{"compound": "gas-phase ion-pair formation e⁻ + Mo(EtCp)(CO)2(NO) → Mo(EtCp)(CO)2⁺ (rearranged) + NO⁻ + e⁻", "method": "r²SCAN-D4//ωB97X-D3(BJ)", "remark": "not checked against measurements; a ground state's spin is unsure", "thermochemical threshold energy at 0 K [eV]": 10.30}
{"compound": "Cl-atom loss on electron ionization of gaseous SnCl2(AsH3) (products: SnCl(AsH3)⁺ + Cl + 2 e⁻)", "method": "CCSD(T)//ωB97X-D3(BJ)", "remark": "not checked against measurements", "thermochemical threshold energy at 0 K [eV]": 10.37}
{"compound": "gas-phase dissociative ionization e⁻ + InH(OiPr) → InH + OiPr⁺ (rearranged) + 2 e⁻", "method": "PBE0-D3(BJ)//ωB97X-D3(BJ)", "remark": "not checked against measurements", "thermochemical threshold energy at 0 K [eV]": 7.50}
{"compound": "gas-phase dissociative ionization e⁻ + GaMe2(AsH3) → GaMe2⁺ + AsH3 + 2 e⁻", "method": "PBE0-D3(BJ)//ωB97X-D3(BJ)", "remark": "not checked against measurements", "thermochemical threshold energy at 0 K [eV]": 6.18}
{"compound": "the gas-phase ion-pair formation e⁻ + ZnEt(NMe2) → ZnEt⁺ + NMe2⁻ + e⁻", "method": "B2GP-PLYP-D3(BJ)//ωB97X-D3(BJ)", "remark": "not checked against measurements", "thermochemical threshold energy at 0 K [eV]": 9.39}
{"compound": "the gas-phase dissociative electron attachment e⁻ + HCS → CS + H⁻", "method": "CCSD(T)//ωB97X-D3(BJ)", "remark": "not checked against measurements", "thermochemical threshold energy at 0 K [eV]": 1.39}
{"compound": "dissociative electron attachment to gas-phase Hf(NH2)4 producing Hf(NH2)3⁻ and NH2", "method": "B2GP-PLYP-D3(BJ)//ωB97X-D3(BJ)", "remark": "not checked against measurements", "thermochemical threshold energy at 0 K [eV]": 4.28}
{"compound": "the gas-phase ion-pair formation e⁻ + PH2(OSiMe3) → PH(OSiMe3)⁺ + H⁻ + e⁻", "method": "B2GP-PLYP-D3(BJ)//ωB97X-D3(BJ)", "remark": "not checked against measurements", "thermochemical threshold energy at 0 K [eV]": 10.06}
{"compound": "dissociative electron ionisation of an isolated SeO2F2 molecule giving neutral SeO2F, F⁺ and 2 outgoing electrons", "method": "PBE0-D3(BJ)//ωB97X-D3(BJ)", "remark": "not checked against measurements", "thermochemical threshold energy at 0 K [eV]": 20.66}
{"compound": "gas-phase dissociative ionization e⁻ + ZnMe2(thf) → ZnMe(thf)⁺ + CH3 + 2 e⁻", "system": "thf: tetrahydrofuran", "method": "ωB97M-V//ωB97X-D3(BJ)", "remark": "not checked against measurements", "thermochemical threshold energy at 0 K [eV]": 8.11}
{"compound": "dipolar dissociation (DD) channel e⁻ + WCl3(NH2) → [NH2]⁻ + [WCl3]⁺ + e⁻ (gas phase)", "method": "CCSD(T)//ωB97X-D3(BJ)", "remark": "not checked against measurements; a ground state's spin is unsure", "thermochemical threshold energy at 0 K [eV]": 11.08}
{"compound": "dissociative electron ionisation of an isolated Si3Cl8 molecule giving neutral SiCl3SiCl2SiCl2, Cl⁺ and 2 outgoing electrons", "system": "parent molecule: octachlorotrisilane", "method": "B2GP-PLYP-D3(BJ)//ωB97X-D3(BJ)", "remark": "not checked against measurements", "thermochemical threshold energy at 0 K [eV]": 17.38}
{"compound": "gas-phase dissociative electron attachment e⁻ + AuMe3 → AuMe2 + CH3⁻", "method": "PBE0-D3(BJ)//ωB97X-D3(BJ)", "remark": "not checked against measurements", "thermochemical threshold energy at 0 K [eV]": 1.76}
{"compound": "dipolar dissociation (DD) channel e⁻ + Se(SiH3)Cl → Cl⁻ + [Se(SiH3)]⁺ + e⁻ (gas phase)", "method": "ωB97M-V//ωB97X-D3(BJ)", "remark": "not checked against measurements", "thermochemical threshold energy at 0 K [eV]": 8.03}
{"compound": "C⁻ production from gas-phase CF by electron attachment with F atom loss", "method": "ωB97M-V//ωB97X-D3(BJ)", "remark": "not checked against measurements", "thermochemical threshold energy at 0 K [eV]": 4.42}
{"compound": "dissociative attachment of a free electron to SiOCl(OH) (gas phase, products SiCl(OH)⁻ and O)", "method": "PBE0-D3(BJ)//ωB97X-D3(BJ)", "remark": "not checked against measurements", "thermochemical threshold energy at 0 K [eV]": 4.87}
{"compound": "the gas-phase dissociative electron attachment e⁻ + 1-C4H8 → CH2CHCH2CH2 + H⁻", "system": "parent molecule: 1-butene", "method": "PBE0-D3(BJ)//ωB97X-D3(BJ)", "remark": "not checked against measurements", "thermochemical threshold energy at 0 K [eV]": 3.56}
{"compound": "gas-phase ion-pair formation e⁻ + TeMe(NHMe) → Te(NHMe)⁺ + CH3⁻ + e⁻", "method": "PBE0-D3(BJ)//ωB97X-D3(BJ)", "remark": "not checked against measurements; a ground state's spin is unsure", "thermochemical threshold energy at 0 K [eV]": 9.92}
{"compound": "gas-phase dissociative electron attachment e⁻ + SMe → H2CS + H⁻", "system": "parent molecule: methanethiyl radical", "method": "CCSD(T)//ωB97X-D3(BJ)", "remark": "not checked against measurements", "thermochemical threshold energy at 0 K [eV]": 1.45}
{"compound": "gas-phase ion-pair formation e⁻ + Zr(OiPr)3 → Zr(OiPr)2⁺ + OiPr⁻ + e⁻", "method": "ωB97M-V//ωB97X-D3(BJ)", "remark": "not checked against measurements", "thermochemical threshold energy at 0 K [eV]": 9.05}
{"compound": "gas-phase ion-pair formation e⁻ + ZnMe(OSiH3) → ZnMe⁺ + SiH3O⁻ + e⁻", "method": "PBE0-D3(BJ)//ωB97X-D3(BJ)", "remark": "not checked against measurements", "thermochemical threshold energy at 0 K [eV]": 8.74}
{"compound": "the gas-phase dissociative ionization e⁻ + Ta(NtBu)F2 → TaF2 + NtBu⁺ (rearranged) + 2 e⁻", "method": "B2GP-PLYP-D3(BJ)//ωB97X-D3(BJ)", "remark": "not checked against measurements; a ground state's spin is unsure", "thermochemical threshold energy at 0 K [eV]": 12.26}
{"compound": "dissociative electron ionisation of an isolated CHF2OCH3 molecule giving neutral CH3OCF2, H⁺ and 2 outgoing electrons", "system": "parent molecule: difluoromethyl methyl ether", "method": "r²SCAN-D4//ωB97X-D3(BJ)", "thermochemical threshold energy at 0 K [eV]": 17.76}
{"compound": "the gas-phase ion-pair formation e⁻ + Ru(EtCp)Me(CO) → RuMe(CO)⁺ + EtCp⁻ + e⁻", "method": "ωB97M-V//ωB97X-D3(BJ)", "remark": "not checked against measurements", "thermochemical threshold energy at 0 K [eV]": 9.56}